Calculated properties

Ag5BiO5 (space group C2/m, #12) by r²SCAN -> ΔH_f -0.37 eV per atom